Computed values

α-GaN, Ga interstitial, total magnetization (μB): 1 for q = +2, 0 for q = +1 by DFT-HSE06 → trap level Et − Ev (1+/2+) 2.03 eV, trap depth Ec − Et (1+/2+) 1.18 eV
one K atom on a perfect, vacancy-free 1H-MoTe2 ML sheet (freestanding) by RPBE on r2SCAN+rVV10 geometries (remark: the same calculation in r2SCAN+rVV10 missed its lab check) → depth of the deepest binding site below the free-atom energy (positive if bound) 0.82 eV, relative energy of the permeation transition state (reference: isolated atom) 4.77 eV
amorphous InGaZnO_x (In/Ga/Zn molar ratio 2/2/1), O atom (bonded to 1 In, 1 Ga and 1 Zn at 1.85 to 2.08 Å), quenched, defect-free, sample ID 4 by LAK on r2SCAN geometries (remark: such values missed their lab check; a learned potential made the glass) → ¹⁷O quadrupole coupling constant (C_Q) 4.56 MHz
monoclinic HfO2, Ta in an interstitial position, charge +1, atom: Hf with 7 O at 2.05 to 2.32 Å and 1 Ta at 2.57 Å, 2.6 Å from the defect by r2SCAN ΔSCF (remark: such values missed their lab check, which had only other elements; the frozen core may make Hf's shifts 10 to 20% too large; less sure, as charge may have moved towards the hole) → binding-energy shift of the Hf 4f photoemission peak from its position in the defect-free material -1.30 eV, core-hole screening component of the hafnium 4f XPS chemical shift vs. the defect-free crystal -0.64 eV
organosilicate glass (SiCOH) with 25% of the bridging O atoms replaced by CH2 (Si32C16O48H32 supercell), reaction Si-O + H2O → Si-OH + H-O of one molecule with one Si-O bond, scission of one 1.63 Å bond chosen for its low-lying transition state, with 3 O and 1 C around the attacked silicon and 2 Si subtending 138° at the leaving oxygen by r2SCAN on r2SCAN+rVV10 geometries (remark: barely checked against measurements; the glass is a bond-switching model; probably about 0.2 eV too low, to judge by coupled cluster on molecules; the highest of 2 saddles) → energy of the transition state with respect to the separated reactants (free molecule and glass) 0.94 eV, E_act with respect to the molecule's most favorable state next to the bond 1.30 eV
adsorbate-free Mo (110) facet, surface Mo atom (bonded to 10 Mo, and to F of the adsorbate; level with the adsorbate-free surface's top heavy atom; one of 8 alike) beside the adsorbed product of the step WF5* → WF4* + F* (earlier: WF6 dissociates at its bond to F), coverage 0.89 × 10¹⁴ cm⁻² by RPBE ΔSCF on r2SCAN+rVV10 geometries (remark: its lab check passed, but had no case like this; the product may have lower forms) → Fermi-referenced Mo 3d5/2 XPS binding energy calibrated to a single measured peak 227.85 eV, Mo 3d5/2 chemical shift referenced to the substrate's own Mo 3d5/2 line -0.05 eV
a 5-layer stack of WS2 in AbA BcB AbA BaB AcA stacking, sites lettered from the bottom, anions in capitals by DFT (LDA) (remark: not checked against measurements) → atom-averaged electrostatic potential of layer 2 minus that of layer 1 (counting from the bottom) -65.6 mV, atom-averaged electrostatic potential of layer 3 minus that of layer 2 (counting from the bottom) 76.4 mV, atom-averaged electrostatic potential of layer 4 minus that of layer 3 (counting from the bottom) 0.1 mV, atom-averaged electrostatic potential of layer 5 minus that of layer 4 (counting from the bottom) -90.0 mV
gas-phase dissociative ionization e⁻ + TaMeCl3 → TaCl3 + CH3⁺ + 2 e⁻ by PBE0-D3(BJ)//ωB97X-D3(BJ) (remark: not checked against measurements; a ground state's spin is unsure) → minimum energy thermochemically required for the reaction at 0 K 12.86 eV
amorphous InGaZnO_x (In/Ga/Zn molar ratio 3/1/1), O atom (neighbours Ga at 1.85 Å (which has 4 O), Ga at 2.02 Å (5 O), In at 2.04 Å (4 O); 2.77 Å from the defect) at interstitial H (charge -1; as H on metal; nearest metals In at 1.8 Å, In at 2.2 Å, Ga at 2.6 Å, In at 2.8 Å and In at 3.4 Å) by HSE06 ΔSCF on r2SCAN geometries (remark: not checked against measurements; a learned potential made the glass; usually not the lowest form at this charge; includes a lasting rearrangement of the glass; without the cell's charged background, about 0.2 eV higher per unit of positive charge) → O 1s XPS binding energy shift vs. the mean over O atoms in the defect-free film -0.15 eV
low-density amorphous InGaZnO4 (5.53 g/cm³), In atom (neighbours O at 2.11, 2.17, 2.18 and 2.27 Å; H at 1.81 Å; nearest metal Zn at 3.00 Å; 1.81 Å from the defect) at an O vacancy holding two H (charge 0; as two H on metals; the missing O was bonded to 4 In; nearest metals In at 2.1 Å, In at 2.3 Å, In at 2.3 Å, In at 2.5 Å and Zn at 3.5 Å) by LAK ΔSCF on r2SCAN geometries (remark: not checked against measurements; a learned potential made the glass; the structure isn't a minimum in HSE06) → In 3d XPS binding energy shift vs. the mean over In atoms in the defect-free film 0.09 eV
wurtzite CoO(0001) with 5.7 bridging OH per nm² (a model of cobalt's native oxide), reaction MoF6 → MoF5* + F*, 1.40 nm² cell, gas at 10 Pa by transition-state theory on HSE06-D3(BJ)//r2SCAN+rVV10 (remark: r2SCAN+rVV10 missed its lab check on sticking probabilities; a higher saddle may lie on the way; a lower path may exist; a structure isn't fully relaxed; includes a rearrangement of the surface; its electronic state is in doubt; other bonds change too; the saddle may be that of another motion) → log10(net TOF / s⁻¹) at 150 °C, without competing reactions -0.1, log10(net TOF / s⁻¹) at 250 °C, without competing reactions 0.2, log10(net TOF / s⁻¹) at 350 °C, without competing reactions 0.4, log10(net TOF / s⁻¹) at 450 °C, without competing reactions 0.6
gas-phase dissociative ionization e⁻ + Si(OMe)3(OCH2CF3) → Si(OMe)3 + OCH2CF3⁺ (rearranged) + 2 e⁻ by PBE0-D3(BJ)//ωB97X-D3(BJ) (remark: not checked against measurements) → minimum energy thermochemically required for the reaction at 0 K 13.08 eV
amorphous In-Ga-Zn oxide (In:Ga:Zn = 2:1:2), Zn atom (bonded to 4 O; 3.78 Å from the defect) at an O vacancy holding two H (charge +2; as one H on metal and a hydroxyl; the missing O was bonded to 1 In, 1 Ga and 2 Zn; nearest metals Zn at 1.8 Å, Zn at 2.0 Å, Ga at 2.2 Å, In at 2.9 Å and Zn at 3.3 Å) by HSE06 on r2SCAN geometries (remark: such values missed their lab check; a learned potential made the glass) → nuclear quadrupole coupling constant C_Q of ⁶⁷Zn 16.9 MHz
SiH3SiH2SiH2 adsorbed on the (10-12) facet of NbSi2 with Si as the terminating layer by rev-vdW-DF2 (remark: some starts fell apart, so it may be short-lived) → net adsorbate charge (Bader partitioning of the electron density) -0.58 e, adsorption-induced work function change at a coverage of one adsorbate per 1.53 nm² -0.27 eV, largest harmonic frequency of the adsorbed species 2125 1/cm
amorphous In-Ga-Zn oxide (In:Ga:Zn = 1:1:2), In atom (neighbours O at 2.07, 2.08, 2.11 and 2.12 Å; nearest metal Zn at 2.91 Å; 4.34 Å from the defect) at an O vacancy holding one H (charge 0; as H on metal; the missing O was bonded to 1 In, 1 Ga and 2 Zn; nearest metals In at 2.0 Å, In at 2.0 Å, Zn at 2.1 Å, Ga at 2.6 Å and Zn at 3.3 Å) by LAK on r2SCAN geometries (remark: not checked against measurements; a learned potential made the glass; it may ionize in a larger cell; the isotropic part lacks core polarization; this form is never the stable one in HSE06) → ¹¹⁵In Fermi contact hyperfine coupling 130 MHz, principal hyperfine parameter Aii of ¹¹⁵In (smallest in magnitude) 129 MHz, principal value of A(¹¹⁵In) with the second-largest magnitude 129 MHz, principal ¹¹⁵In hyperfine coupling constant of greatest magnitude 132 MHz
gaseous CHFBrI⁺, doublet, rearranged, cation of: bromofluoroiodomethane by ωB97X-D3(BJ) → ZPVE 0.548 eV, harmonic frequency of the softest vibrational mode 158 1/cm, ω_max (harmonic) 3189 1/cm
initially clean Cu(111) surface with Cl at a coverage of 4.6 × 10¹⁴ cm⁻², recoil ejection of Cl from the surface, Cl recoil perpendicular to and away from the surface, outermost site, 3 Cl–Cu surface bonds, cell area 0.66 nm², 0 K by DFT-r2SCAN (remark: this method missed its lab check on differences between elements' cohesive energies) → vertical dissociation energy for removing a neutral chlorine atom at fixed geometry 3.46 eV
gas-phase reaction Ru(cymene)(tmm) → Ru(cymene) + tmm, cymene: p-cymene, tmm: trimethylenemethane by r2SCAN-D4//PBE0-D3(BJ) (remark: not checked against measurements; a species has a lower, rearranged form) → molar enthalpy of reaction at 298 K 475.3 kJ/mol
Cu/Ta(110) (single adatom, 1.5% biaxial compression) by transition-state theory on PBEsol with r2SCAN+rVV10's prefactor (remark: not checked against measurements) → adatom hop rate per path along the easy diffusion direction at 25 °C 4.2e+06 s⁻¹, adatom hop rate per path along the easy diffusion direction at 100 °C 5.3e+07 s⁻¹, adatom hop rate per path along the easy diffusion direction at 250 °C 9.6e+08 s⁻¹, adatom hop rate per path along the easy diffusion direction at 400 °C 4.8e+09 s⁻¹
adsorbed B2H6 on Si(110):H with every surface Si site bearing one H, adsorbed without dissociation, 0.80/nm² by r2SCAN+rVV10 → Bader net charge on the adsorbed molecule or its fragments -0.01 e, change in vacuum level on adsorption -0.01 eV
Gd/Ti co-doped ZrO2 (6.25/3.12 cat.%, antipolar o-phase, Pbca) with 1.56% of its O sites vacant for charge balance, no applied stress, one SQS realization with cell contents Zr29Gd2TiO63 by r2SCAN+rVV10 → effective coordination number of oxygen 3.3, average bond length lav of O 2.140 Å
WNi4 (I4/m), r2SCAN structure by r2SCAN + spin-orbit coupling → ⟨vF⟩ 2.59 ×10⁵ m/s
reaction Ru(acac)* + O* → Ru(CH3C(O)CHC(CH2)O)* + OH* on Ru(10-15), acac: acetylacetonate by optB88-vdW//rev-vdW-DF2 (remark: this method puts whole depositions too far uphill) → reaction energy for separately adsorbed reactants and products -0.26 eV
unpassivated β-Si3N4 (10-10) surface, etch step PF3(g) → F (on 1 Si) + PF2 (on 1 N), with the surface's N-Si and N-Si parted (PF3 breaking its P-F bond), 1.32 nm² surface cell by HSE06-D3(BJ)//r2SCAN+rVV10 (remark: not checked against measurements) → initial-state adsorption energy Ead (negative for binding) -0.92 eV, product energy relative to the separated reactants -4.26 eV
TS3 (Ge(OH)3-OGe(OH)3 + NH3, Ge–O cleavage path, GeO2 cluster model, aq.), 3 further explicit waters, etchant at 1 mol/L, associative path; at this point: 2 H transfers by ωB97M-V/SMD//B3LYP-D4 → Ge-O WBO (bond to leaving group) 0.41, central Ge atomic charge (IAO) 1.65 e, IAO charge q(O) of the leaving atom -0.89 e
the reaction COH* → CO* + H* on Co(0001) by rev-vdW-DF2 (remark: not checked against measurements) → reaction energy for separately adsorbed reactants and products -0.88 eV
coincidence interface of NiAl(110) with O-terminated α-quartz SiO2(0001), surface cell ratio 15:8, misorientation 30°, ε1 = 2.9% and ε2 = 0.8% in SiO2 by DFT-r2SCAN (remark: not checked against measurements; an idealized interface; a lower structure may exist; the partner has distorted; the bare oxygen-rich face may have a lower form; its electronic or magnetic state is unsure) → work of separation on the NiAl side of the interface, with the NiAl interfacial layer left behind 3.37 J/m2
gas-phase reaction SiF3(NHiPr) → SiHF3 + HN=CMe2 by r2SCAN-D4//PBE0-D3(BJ) (remark: not checked against measurements) → reaction enthalpy change, ΔH_rxn (298 K) 156.9 kJ/mol
hexagonal ZnO (P63mc) in which Si substitutes for 2.08% of the Zn (dopant concentration 8.8×10²⁰ cm⁻³), non-SOC calculation, ordered array of neutral impurities, host at its undoped r2SCAN lattice constants by LAK on r2SCAN geometries (remark: not checked against measurements) → EF relative to the CB edge 1.423 eV
bixbyite In2O3 (Ia-3), As dopant on an In site, In position of site symmetry S6, defect charge +2, defect density 1E20/cm³, electron-phonon scattering not included by PBEsol (partly with r2SCAN force constants) + T-matrix and Boltzmann transport (remark: the same calculation in r2SCAN missed its lab check on dopants that give free carriers; the defect's scattering is probably a little low) → κL (300 K, defect IFC perturbation only) 11.9 W/(m K)
La,Ti-codoped m-ZrO2 (P21/c), 6.25% La and 3.12% Ti per cation site, compensating V_O on 1.56% of O sites, no applied stress, one SQS realization with cell contents Zr29La2TiO63 by DFT-PBEsol (remark: not checked against measurements) → mean optical dielectric constant 5.29
pristine (100) surface of TiN, reaction MoCl5 → MoCl4* + Cl* at a full inhibitor layer of 1,2,4-triazole (bound by triazole → C2H2N3* + ½ H2; 5.6 per nm²), A = 1.78 nm², P = 10 Pa by transition-state theory on r2SCAN+rVV10 (remark: not checked against measurements; its electronic state is in doubt; with estimated vibrations) → Arrhenius parameter Ea for the rate constant from the adsorbed state at 400 °C 1.72 eV, log10(A / s⁻¹) for the reaction from the adsorbed state at 400 °C 13.2, log10 of the rate constant from the adsorbed state in s⁻¹ at 400 °C 0.3, log kb (base 10, backward reaction, s⁻¹) at 400 °C -0.4, log10(r_fwd / s⁻¹) per site at 400 °C, reverse reaction neglected -5.7